Computed values

Task: estimate the PBEsol result for an arsenic atom occupying a tin lattice site in SnGe$_{4}$Si in #1 (1 in every 6 substituted).
Answer: computed energy separation between the highest filled and lowest empty states 0.000 eV

Task: estimate the HSE06 result for P substituting for Se in Sn2SeO3 in R-3m (1 in 4).
Answer: computed energy separation between the highest filled and lowest empty states 1.131 eV, net spin magnetization integrated over the cell 1 μ_B and maximum site-projected spin moment 0.337 μ_B

Q: What does HSE06@PBE give for a neutral Se vacancy (site 2 of 3) in MoSSe in Cm (27-atom cell)?
A: The computed energy separation between the highest filled and lowest empty states is 0.853 eV.

Q: What does r2SCAN give for ordered InP$_{0.5}$As$_{0.25}$Sb$_{0.25}$ in #160?
A: The computed energy separation between the highest filled and lowest empty states is 0.000 eV.

Q: What does PBEsol give for Zn substituting for Cu in Cu2CdSnO4 in C2/m (25% Zn)?
A: The computed energy separation between the highest filled and lowest empty states is 0.000 eV.

Task: estimate the LDA result for Ge substituting for Ga (site 1 of 4) in Ga4Se3S in P3m1 (1 in 16) (remark: doubtful: the moment doesn't fit the electron count, so bands are partly filled on this k-mesh).
Answer: computed energy separation between the highest filled and lowest empty states 0.000 eV

Task: estimate the PBEsol result for a neutral aluminum-site vacancy in Ga$_{5}$Al$_{2}$Sb$_{7}$ in #44 (supercell of 28 atoms).
Answer: computed energy separation between the highest filled and lowest empty states 0.000 eV

Q: What does PBE give for a mercury atom occupying a gallium lattice site in ordered CuIn$_{0.5}$Ga$_{0.5}$O$_{2}$ in #164 (1 in every 4 substituted)?
A: The computed energy separation between the highest filled and lowest empty states is 0.000 eV.

Q: What does PBE give for a neutral oxygen-site vacancy (site 4 of 4) in Li$_{2}$Co$_{3}$NbO$_{8}$ in #186 (supercell of 28 atoms)?
A: The computed energy separation between the highest filled and lowest empty states is 0.032 eV.

Task: estimate the PBEsol result for Br substituting for S (site 1 of 2) in Hg2SSe in P3m1 (1 in 8).
Answer: computed energy separation between the highest filled and lowest empty states 0.000 eV

Q: What does HSE06+D3(BJ) give for neutral antisite germanium on the tin sublattice (next to 3 Ge and 1 Sn) in SnGe$_{2}$ in #187 (supercell of 36 atoms)?
A: The computed energy separation between the highest filled and lowest empty states is 0.161 eV.

Task: estimate the LDA result for an arsenic atom occupying a tellurium lattice site (site 4 of 6) in BiSb$_{3}$Te$_{6}$ in #8 (1 in every 18 substituted).
Answer: computed energy separation between the highest filled and lowest empty states 0.000 eV

Task: estimate the PBE+D3 result for a bromine atom occupying a sulfur lattice site in ordered LaSbTe$_{0.5}$S$_{0.5}$ in #129 (1 in every 4 substituted).
Answer: computed energy separation between the highest filled and lowest empty states 0.000 eV

Task: estimate the HSE06@PBE result for a nitrogen atom occupying an oxygen lattice site in calcite-type GaBO$_{3}$ in #167 (dopant: N, 4.17%).
Answer: computed energy separation between the highest filled and lowest empty states 3.510 eV, net spin magnetization integrated over the cell 1 μ_B and maximum site-projected spin moment 0.295 μ_B

Q: What does optB88-vdW give for a neutral lattice vacancy (site 1 of 2) in R8 Si in #148 (supercell of 32 atoms)?
A: The computed energy separation between the highest filled and lowest empty states is 0.000 eV.

Q: What does HSE06@PBE give for a neutral tungsten-site vacancy in a sheet of WS$_{2}$ (supercell of 36 atoms)?
A: The computed energy separation between the highest filled and lowest empty states is 0.976 eV.

Q: What does PBE0 give for a scandium atom occupying a tungsten lattice site in ordered W$_{0.5}$Mo$_{0.5}$S$_{2}$ in #187 (1 in every 4 substituted) (remark: doubtful: the moment doesn't fit the electron count, so bands are partly filled on this k-mesh)?
A: The computed energy separation between the highest filled and lowest empty states is 0.000 eV, the net spin magnetization integrated over the cell is 2 μ_B and the maximum site-projected spin moment is 0.291 μ_B.

Q: What does r2SCAN+D3(BJ) give for ordered Hf$_{0.5}$Zr$_{0.5}$SnS$_{2}$Se$_{2}$ in #12?
A: The computed energy separation between the highest filled and lowest empty states is 0.000 eV.

Task: estimate the LDA result for a sulfur atom occupying a nitrogen lattice site in Ga$_{4}$PN$_{3}$ in #215 (1 in every 12 substituted).
Answer: computed energy separation between the highest filled and lowest empty states 0.000 eV

Task: estimate the PBEsol result for a neutral As-on-In antisite (site 1 of 5) in In5AlAs6 in Cm (36-atom cell).
Answer: computed energy separation between the highest filled and lowest empty states 0.000 eV

Task: estimate the PBEsol result for a phosphorus atom occupying a sulfur lattice site (site 2 of 2) in ordered GeS$_{0.5}$Se$_{0.25}$Te$_{0.25}$ in #6 (dopant: P, 25%).
Answer: computed energy separation between the highest filled and lowest empty states 0.000 eV

Q: What does PBE give for a neutral germanium-site vacancy (site 1 of 5) in ordered Ge$_{0.875}$Si$_{0.125}$ in #38 (supercell of 32 atoms)?
A: The computed energy separation between the highest filled and lowest empty states is 0.000 eV.

Q: What does LDA give for the neutral tellurium self-interstitial in ReSTe in #119 (supercell of 24 atoms)?
A: The computed energy separation between the highest filled and lowest empty states is 0.035 eV.

Task: estimate the r2SCAN result for a tin atom occupying a gallium lattice site (site 3 of 5) in Ga$_{5}$AlP$_{6}$ in #156 (dopant: Sn, 20%).
Answer: computed energy separation between the highest filled and lowest empty states 0.000 eV

Q: What does PBEsol give for C substituting for Ge (next to 2 Si and 2 Sn) in SnSi2Ge3 in I-4m2 (under +1% of biaxial strain in the (001) plane, 1 in 15)?
A: The computed energy separation between the highest filled and lowest empty states is 0.102 eV.

Q: What does LDA give for a silicon atom occupying a gallium lattice site in GaBAs$_{2}$ in #115 (dopant: Si, 25%)?
A: The computed energy separation between the highest filled and lowest empty states is 0.000 eV.

Task: estimate the PBE result for a magnesium atom occupying a silicon lattice site (site 3 of 8) in GeSi$_{2}$ in #8 (dopant: Mg, 6.25%).
Answer: computed energy separation between the highest filled and lowest empty states 0.000 eV

Q: What does PBEsol give for an iron atom occupying a gallium lattice site in GaAlNP in #156 (1 in every 9 substituted) (remark: doubtful: the moment doesn't fit the electron count, so bands are partly filled on this k-mesh)?
A: The computed energy separation between the highest filled and lowest empty states is 0.000 eV.

Q: What does optB88-vdW give for neutral antisite indium on the gallium sublattice in CuAu-type In$_{0.5}$Ga$_{0.5}$As (supercell of 32 atoms)?
A: The computed energy separation between the highest filled and lowest empty states is 0.000 eV.

Q: What does PBEsol give for a neutral Co vacancy in CoCO3 in R-3c (30-atom cell) (remark: not the ground state)?
A: The computed energy separation between the highest filled and lowest empty states is 0.056 eV.

Task: estimate the HSE06 result for a neutral sulfur-site vacancy (site 2 of 3) in ordered Hf$_{0.5}$Ti$_{0.5}$S$_{1.5}$Se$_{0.5}$ in #156 (supercell of 24 atoms) (remark: doubtful: the moment doesn't fit the electron count, so bands are partly filled on this k-mesh).
Answer: computed energy separation between the highest filled and lowest empty states 0.000 eV, net spin magnetization integrated over the cell 1.5 μ_B and maximum site-projected spin moment 0.173 μ_B

Q: What does HSE06@PBE give for NaSr2O6Cl in Fm-3m?
A: The computed energy separation between the highest filled and lowest empty states is 3.176 eV.